Simulation summary

MACE-MPA-0 (machine-learned potential) predicts that trigonal In2Al4N5P [P3m1] has a G_Hill of 51.57 GPa, an isotropic Young's modulus in the Voigt–Reuss–Hill (VRH) scheme of 137.5 GPa, a c11 of 206.1 GPa, a c12 of 86.59 GPa, a c13 of 102.3 GPa and a c33 of 253.4 GPa.